clean (111) surface of bixbyite Sc2O3, top Sc atom (originally bonded to 5 O) carrying 2 Me2amd (the surface has 2 H on its O atoms; Me2amd = N,N'-dimethylacetamidinate), in-plane supercell area: 1.67 nm2 by r2SCAN+rVV10 (remark: a state may be metastable) -> Bader charge q of the scandium atom 2.10 e, summed ligand Bader charge -1.47 e, outward movement of the Sc atom 0.53 Å, shortest surface bond of the Sc atom 1.98 Å, no. of Sc-surface bonds left 4